Simulation summary

tetragonal Br2 Cl4 Pd1 Tl2(100) (No. 139), 6.9 Å thick film | vdW-DF-C09 | valence band maximum below the vacuum level 6.94 eV
MgCd2ZnS4 (R3m), neutral S vacancy (next to 3 Mg and 1 Zn), 32-atom cell | r2SCAN | average outward relaxation of the first-neighbor shell around the defect -0.211 Å | maximum host-atom displacement 0.595 Å
tetragonal palladium chromium oxide PdCrO<sub>4</sub>(110) (No. 109), 6.7 Å thick film | r2SCAN+rVV10 | maximum atom-resolved spin moment 1.699 μB
tetragonal ZrTa<sub>5</sub>Nb<sub>4</sub> intermetallic (No. 123), (110) face, 9.3 Å thick film | LDA | DOS within ~0.2 eV of E<sub>F</sub> 1.351 states/eV per atom
Sc6In2N (Fm-3m), (111) surface, 20.6 Å film | r2SCAN | DOS within ~0.2 eV of E<sub>F</sub> 1.014 states/eV per atom
La2Zr3Zn2 (R3m) | r2SCAN | DOS within ~0.2 eV of E<sub>F</sub> 0.727 states/eV per atom
tetragonal As1 La2 Se1(001) (No. 141), 9.1 Å thick film | HSE06 (remark: doubtful: it includes the strain energy of another functional's geometry) | surface energy γ 0.58 J/m²
monoclinic indium titanium oxide In<sub>2</sub>Ti<sub>2</sub>O<sub>7</sub>(110) (No. 12), 10.4 Å thick film | WC | electron affinity 4.11 eV